Computed values

We ran r²SCAN on Y₈As₃S₄ (C2/m, No. 12) and found that its modulus of rigidity is 54 GPa and its elastic modulus is 133 GPa.
We ran r²SCAN on SrLiN (P4₂/mmc, No. 131) and found that its electric field gradient V_zz at the N site is -1.66 10²¹ V/m², its EFG asymmetry parameter η at N is 0.39 and its C_Q(¹⁴N) is 0.820 MHz.